DFT results

[r2SCAN] MgRh3Al2(100) in P4/mmm, tetragonal, terminated by half a layer of Rh, with MgAl2 beneath: surface energy = 2.5 J/m²
[r2SCAN] Y5Ni2Bi in I4/mcm, (001) surface, ending in half a plane of Bi over 2 Y: surface energy = 0.8 J/m²